When monoclinic SrO₄ (strontium superoxide) (space group C2/c, No. 15) is calculated with r2SCAN+D3(BJ)-ATM, the near-Fermi-level density of states (DOS, window half-width ≈ 0.4 eV) is 0.928 states/eV per atom.